Calculated properties

| Compound | Space group | Case | Method | Remark | Result |
|---|---|---|---|---|---|
| β-Si$_{3}$N$_{4}$ (0001) surface without adsorbates | - | F atom (in C2F2; bonded to C; F-C 1.35 Å) of reacted hexafluorobutadiene (split into C2F3 (on N and Si), C2F2 (on N and Si) and F (on Si)), adsorption density 0.67 nm⁻² | r2SCAN on r2SCAN+rVV10 geometries | the surface is metastable, as it has a lower form; other products may be lower | Bader charge of F (ground state) -0.65 e; Bader charge of F (with the core hole, counting its charge) 0.07 e; adsorbate's gain of Bader electrons with the core hole (which overstates the charge transfer) 0.36 |
| clean (10$\bar{1}$0) surface of AlN | - | F atom (in F4Mo; bonded to Mo, and to Al of the surface; F-Mo 2.17 Å, F-surface Al 1.79 Å; one of 2 alike) of reacted MoF6 (split into F4Mo (on Al and N) and 2 × F (on Al)), adsorption density 1.08 nm⁻² | r2SCAN on r2SCAN+rVV10 geometries | other products may be lower; less sure, as electrons probably drifted into a level that the hole pulls down | Bader charge of F (with the core hole, counting its charge) -0.04 e; adsorbate's gain of Bader electrons with the core hole (which overstates the charge transfer) 0.30 |
| bare, unpassivated NiSi(010) (space group No. 62, Pnma setting, b shortest) | - | F atom (bonded to C; one of 3 alike) of intact adsorbed CF3, adsorption density 0.89 nm⁻² | r2SCAN on r2SCAN+rVV10 geometries | the thin slab distorts; the surface is metastable, as it has a lower form; at best metastable, as a reacted form is lower | Bader charge of F (ground state) -0.68 e; Bader charge of F (with the core hole, counting its charge) 0.03 e; adsorbate's gain of Bader electrons with the core hole (which overstates the charge transfer) 0.30; range of the initial-state F 1s shifts over the like atoms (highest less lowest) 0.08 eV |
| bare W(110) slab | - | F atom (bonded to W; F-W 1.87 Å) of intact adsorbed WF6, adsorption density 0.88 nm⁻² | r2SCAN on r2SCAN+rVV10 geometries | at best metastable, as a reacted form is lower | Bader charge of F (ground state) -0.59 e |
| clean (110) surface of GaAs | - | F atom (bonded to C; F-C 1.37 Å; one of 4 alike) of intact adsorbed hexafluorobutadiene, adsorption density 0.74 nm⁻² | r2SCAN on r2SCAN+rVV10 geometries | - | Bader charge of F (ground state) -0.66 e; Bader charge of F (with the core hole, counting its charge) 0.04 e; adsorbate's gain of Bader electrons with the core hole (which overstates the charge transfer) 0.32; range of the initial-state F 1s shifts over the like atoms (highest less lowest) 0.07 eV |
| bare Pt(111) slab | - | F atom (in FN; bonded to N) of reacted NF3 (split into FN (on Pt) and 2 × F (on Pt)), adsorption density 0.94 nm⁻² | r2SCAN on r2SCAN+rVV10 geometries | other products may be lower | Bader charge of F (ground state) -0.29 e; Bader charge of F (with the core hole, counting its charge) 0.14 e; adsorbate's gain of Bader electrons with the core hole (which overstates the charge transfer) 0.82 |
| bare ($\bar{1}$11) surface of monoclinic ZrO$_{2}$ | - | F atom (bonded to Zr of the surface) of reacted SiMe3F (split into C3H9Si (on O) and F (on Zr)), adsorption density 0.75 nm⁻² | r2SCAN on r2SCAN+rVV10 geometries | other products may be lower | Bader charge of F (ground state) -0.78 e; Bader charge of F (with the core hole, counting its charge) -0.03 e; adsorbate's gain of Bader electrons with the core hole (which overstates the charge transfer) 0.21 |
| bare Ta(110) slab | - | F atom (bonded to 3 Ta of the surface) of reacted SiF4 (split into F3Si (on Ta) and F (on Ta)), adsorption density 0.81 nm⁻² | r2SCAN on r2SCAN+rVV10 geometries | other products may be lower | Bader charge of F (ground state) -0.79 e; Bader charge of F (with the core hole, counting its charge) -0.10 e; adsorbate's gain of Bader electrons with the core hole (which overstates the charge transfer) 0.34 |
| HfSiO4 | I41/amd | F on O's site next to Si on Hf's site, charge -1, atom: F with 1 Si at 1.62 Å and 1 Hf at 2.36 Å, part of the defect | DFT (r2SCAN) | - | Bader charge of F (ground state) -0.86 e |
| 2H-MoS2 | P63/mmc | F on S's site next to Re on Mo's site, 2H polytype, at the measured lattice, charge 0, atom: F with 2 Mo at 2.14 Å, part of the defect | DFT (r2SCAN) | - | Bader charge of F (ground state) -0.71 e |
| amorphous HfO2 with 6.7 F per nm² | - | F atom (bonded to Mo, and to Hf of the surface; one of 3 alike) of intact adsorbed MoF6, coverage 0.84 per nm² | r2SCAN on r2SCAN+rVV10 geometries | one small patch, and a learned potential made the glass; the surface is metastable, as it has a lower form; a bond of the surface opens | Bader charge of F (ground state) -0.69 e; Bader charge of F (with the core hole, counting its charge) -0.01 e; adsorbate's gain of Bader electrons with the core hole (which overstates the charge transfer) 0.21; range of the initial-state F 1s shifts over the like atoms (highest less lowest) 0.36 eV |
| amorphous Al2O3 with 7.2 F per nm² | - | surface F atom (bonded to Al, and to Mg of the adsorbate; 0.2 Å above the adsorbate-free surface's top heavy atom; one of 2 alike) beside intact adsorbed MgCp2, coverage 0.90 per nm² | r2SCAN on r2SCAN+rVV10 geometries | one small patch, and a learned potential made the glass; the surface is metastable, as it has a lower form; partly dissociated, with a bond stretched by over 18%; a bond of the surface opens | Bader charge of F (ground state) -0.88 e; Bader charge of F (with the core hole, counting its charge) -0.05 e |
| OH/4H-SiC(0001) (1 OH on every top-layer Si) | - | F atom (in F5W; bonded to W; accepting an H bond from O; one of 4 alike) of the adsorbed product of the step O-H* + WF6 → O-WF5* + HF, adsorption density 1.02 nm⁻² | r2SCAN on r2SCAN+rVV10 geometries | an idealized termination; the product may have lower forms; less sure, as electrons probably drifted into a level that the hole pulls down | Bader charge of F (with the core hole, counting its charge) 0.03 e; adsorbate's gain of Bader electrons with the core hole (which overstates the charge transfer) 0.23 |
| fluorinated wurtzite ZnO(10-10), with 11.9 F per nm² | - | F atom (bonded to C; one of 6 alike) of intact adsorbed hexafluoroacetylacetone (enol), coverage 0.75 per nm² | r2SCAN on r2SCAN+rVV10 geometries | the surface is metastable, as it has a lower form; at best metastable, as a reacted form is lower; a bond of the surface opens | Bader charge of F (ground state) -0.65 e; Bader charge of F (with the core hole, counting its charge) 0.08 e; adsorbate's gain of Bader electrons with the core hole (which overstates the charge transfer) 0.08; range of the initial-state F 1s shifts over the like atoms (highest less lowest) 0.17 eV |
| one additional F atom incorporated in an amorphous Ta$_{50}$N$_{32}$O$_{18}$ matrix | - | in one cell, at the highest saddle of the easiest endless path, with nearby atoms Ta 1.99, Ta 2.12, N 2.28 Å away | DFT (r2SCAN) | a learned potential made the glass | Bader charge of F -0.79 e; rough partial volume of F 13.6 Å³; largest displacement of a host atom (one of N) 1.44 Å |
| clean (10$\bar{1}$0) surface of GaN | - | F atom (in F5W; bonded to W; F-W 1.88 Å) of the adsorbed product of the step WF6 → WF5* + F*, adsorption density 1.01 nm⁻² | r2SCAN on r2SCAN+rVV10 geometries | the product may have lower forms; less sure, as electrons probably drifted into a level that the hole pulls down | Bader charge of F (with the core hole, counting its charge) 0.05 e; adsorbate's gain of Bader electrons with the core hole (which overstates the charge transfer) 0.48 |